Simulation summary

r²SCAN run on Hf3ZrN2 (C2/m) finished: mean atomic volume = 15.7 Å^3/atom
r²SCAN run on Ni2IrSi (Fmmm) finished: L* value = 80, CIE a* = -1, color parameter b* = 1, C* = 2
r2SCAN+rVV10 run on InSe2 (C2/m) finished: average In Bader charge = 1.18 e, average Se Bader charge = -0.59 e
r2SCAN+rVV10 run on C4H3CuI2N2 (P21/c) finished: average Cu Bader charge = 0.63 e, average C Bader charge = 0.48 e, average N Bader charge = -1.28 e, average H Bader charge = 0.12 e, average I Bader charge = -0.17 e
r2SCAN+U run on BaCuFeCmO5 (P4mm) finished: theoretical direct gap E_g^dir = 0.99 eV, theoretical E_gap with SO coupling = 0.30 eV
r2SCAN+rVV10 run on La6MgGe2Se14 (P3) finished: bulk/shear modulus ratio = 1.93, compressional wave velocity = 4.11 km/s, shear sound velocity = 2.27 km/s, average acoustic velocity = 2.53 km/s, Debye temperature = 253 K, minimum lattice contribution to the thermal conductivity = 0.54 W m⁻¹ K⁻¹
r2SCAN+rVV10 run on Ba4SiSb4 (P42/nmc) finished: E_form = -1.05 eV per atom
r2SCAN+rVV10 run on C20H18N4NiO6 (P-1) finished: per-atom electron population of the occupied C(2p) states = 2.7, carbon 2p band centre (filled states only, valence band top at zero) = -4.99 eV, per-atom electron population of the occupied O(2p) states = 4.8, oxygen 2p band centre (filled states only, valence band top at zero) = -3.95 eV
r2SCAN shifted to the HSE06 gap run on Ba2CaSi4B2O14 (I-42m) finished: absorption threshold for vertical transitions at α = 1 μm⁻¹ = 7.31 eV, theoretical absorption onset relative to the band gap = 0.63 eV, absorption threshold for vertical transitions at α = 10 μm⁻¹ = 8.42 eV, linear absorption coefficient (direct transitions, 589 nm) = 0.00 per μm, ideal solar conversion efficiency of a 0.5 micron thick PV cell without phonon-assisted absorption = 0.0 %
r²SCAN run on ReMnIr6 (P4/mmm) finished: per-atom electron population of the occupied Re(5d) states = 5.8, band center ε_5d − E_F of occupied Re states = -4.09 eV, per-atom electron population of the occupied Mn(3d) states = 5.5, band center ε_3d − E_F of occupied Mn states = -3.03 eV, per-atom electron population of the occupied Ir(5d) states = 7.9, band center ε_5d − E_F of occupied Ir states = -3.76 eV
r2SCAN+rVV10 run on Bi3As (R3m) finished: ε″ (interband, 3 eV) = 12, ε″ (interband, 5 eV) = 3.6
r2SCAN+U run on CaFe2AmO6 (P21) finished: energy separation to the next valence band of the same spin = 0.06 eV